Calculated properties

vacuum-separated ZrO2 (110) slab containing 2 cation planes and constructed from the nonpolar orthorhombic structure (space group Pbcn), indexed on a 5.0 × 5.6 × 5.2 Å cell, bare, held to its symmetry; HSE06 on r2SCAN+rVV10 geometries (remark: not checked against measurements; the Pbcn crystal isn't quite a minimum; keeps its phase only while its symmetry is held; the k-mesh can miss a band edge); electron affinity measured from the bulk E_C to the mean of the two surface vacuum levels: 1.15 eV
slab model of the tetragonal Hf0.5Zr0.5O2 (112) surface (P42/nmc, free-standing, 8 cation layers), indexed on a 3.6 × 3.6 × 5.2 Å cell, Hf and Zr in alternate planes, with 4 H2O taken up on each face per 37 Å² cell; r2SCAN+rVV10 (remark: not checked against measurements; it may have no barrier to the lower form; sensitive to the arrangement of H; only metastable; the k-mesh can miss a band edge); electron affinity measured from the bulk E_C to the mean of the two surface vacuum levels: 1.51 eV
vacuum-separated HfO2 (100) slab containing 4 cation planes and constructed from the nonpolar orthorhombic structure (space group Pbcn), indexed on a 4.9 × 5.7 × 5.2 Å cell, bare; r2SCAN+rVV10 (remark: not checked against measurements; the k-mesh can miss a band edge); electron affinity measured from the bulk E_C to the mean of the two surface vacuum levels: 2.77 eV